Computed values

[r2SCAN] Al at the (10-13)[1-210] symmetric tilt grain boundary in hcp Ru, substituting for Ru 2.3 Å from the boundary plane, one solute atom per 0.67 nm² (remark: this method missed its lab check): energy change on moving the solute from a substitutional site in bulk Ru to the segregation site = -0.19 eV
[ωB97M-V/SMD//B3LYP-D4] first transition state in the aqueous cleavage of the Si-Si bond of Si(OSiH3)(SiH3)(OH)-SiH3 (a cluster model of silicon with oxygen) by HF, 3 further explicit waters, etchant at 1 mol/L, associative path; at this point: Si-F forms and 2 H transfers: WBI of the Si–Si bond to the leaving group = 0.92, IAO partial charge of the central Si = 1.09 e, IAO partial charge of the leaving silicon atom = 0.33 e, Wiberg bond index (WBI) for the incipient Si–F bond = 0.26
[rev-vdW-DF2] Ti6 cluster adsorbed on monolayer WSe2, adsorbed without reacting with the surface (remark: the same calculation in r2SCAN+rVV10 missed its lab check; rests on an intact structure that is metastable against reacting with the surface; the flat form isn't level): energy of the heaped or upright form less the flat-lying form = -1.08 eV
[r2SCAN] O vacancy near the interface of orthorhombic Hf0.5Zr0.5O2(100) on amorphous SiO2, at a depth of 2.1 Å in amorphous SiO2 from interface 2, 2-fold coordinated by Si (remark: one site in one model; not converged with the cell's size; the same calculation in HSE06 missed its lab check): effective Hubbard correlation energy U of the defect at charge +1 = -1.51 eV
[RPBE] C-doped Σ13 (431)[-111] symmetric tilt grain boundary in fcc Cu, solute concentration at the boundary of 1 atom/0.98 nm² (remark: the same calculation in r2SCAN missed its lab check): minimum segregation energy over all sites, relative to an interstitial site in bulk Cu (negative if bound) = -0.60 eV
[PBE0-D3(BJ)//ωB97X-D3(BJ)] gas-phase dissociative ionization e⁻ + CH2C≡CH → C2H + CH2⁺ + 2 e⁻, parent molecule: propargyl radical (remark: not checked against measurements): thermodynamic energy threshold E_thr at 0 K = 16.92 eV
[HSE06 (relaxed in HSE06)] fluorine interstitial in a-InGaZnO4, at a site where it rests at charge -1 as a fluoride ion, with F bonded to Ga at 2.06 Å, Ga at 2.23 Å, In at 2.24 Å, In at 2.61 Å, Fermi level at the conduction band minimum, against ½F2 (remark: a learned potential made the glass; not checked against measurements; one site in one model): formation energy in charge state -1 = -2.79 eV
[DD-r²SCAN] monoclinic zirconium oxide [P21/c, monoclinic], S_O, on O bonded to 3 Zr at 2.09 Å on average, magnetization 0 μB per cell at charge +6 and 1 μB per cell at charge +5, not the lowest-energy form at charge +6 (remark: it has rearranged away from the named sites; one charge is never the lowest (negative U); an unsure charge correction; one vibration describes it poorly; the host also self-traps holes; such barriers missed their lab check, and real ones can be far lower): classical hole capture barrier at charge +5 from the configuration coordinate diagram = 0.31 eV, Marcus hole-capture barrier, q = +5 = 0.01 eV
[r²SCAN+rVV10//rev-vdW-DF2] cyclo[CH2CH2CH2CH2CH]* + * → cyclo[CH2CH2CH2CHCH]* + H* on CoSi(100) (Co/Si-terminated) (remark: the same calculation in rev-vdW-DF2 missed its lab check; the slab's lower magnetic state isn't used): activation barrier relative to the adsorbed reactant = 0.59 eV
[r2SCAN] a-InGaZnO (In:Ga:Zn = 1:3:6), Ga atom (bonded to 4 O; 3.61 Å from the defect) at an O vacancy holding one H (charge -1; as H on metal; the missing O was bonded to 2 Ga and 2 Zn; nearest metals Ga at 1.8 Å, Ga at 2.2 Å, Zn at 2.4 Å, Zn at 2.6 Å and Zn at 2.9 Å) (remark: not checked against measurements; a learned potential made the glass; metals trap two of the electrons, and in HSE06 such forms are almost never as stable as charge +1; without the cell's charged background, about 0.2 eV higher per unit of positive charge; with the core hole its sign may differ): initial-state chemical shift of the Ga 1s binding energy from its mean in the defect-free film = 0.41 eV, initial-state Ga 1s core-level binding energy shift relative to the same atom in the defect-free structure = 0.00 eV
[B2GP-PLYP-D3(BJ)//ωB97X-D3(BJ)] the gas-phase dissociative ionization e⁻ + GaH2(OMe) → GaH(OMe) + H⁺ + 2 e⁻ (remark: not checked against measurements): thermodynamic energy threshold E_thr at 0 K = 16.87 eV
[DD-r²SCAN] bixbyite indium sesquioxide [Ia-3, cubic], Li_In, lowest-energy configuration for each charge state (remark: not checked against measurements): relaxation volume for q = -2, EF at the VBM = 0.5 Å3, relaxation volume in charge state -2 with the Fermi level at the conduction band minimum = -10.9 Å3, minimum dE_f/dε over defect orientations for biaxial tensile strain in the (001) plane, q = -2, EF at the VBM = -12 meV/%, max. slope of formation energy vs. (001) biaxial tensile strain across orientational variants of the defect, q = -2, EF = VBM = -3 meV/%, minimum ∂E_form/∂ε over orientations, uniaxial tension along [110] with lateral relaxation, charge state -2, Fermi level at Ev = -10 meV/%, max ∂E_form/∂ε for [110] uniaxial stress, tension positive, maximum taken over orientations, charge state q = -2, εF = VBM = 8 meV/%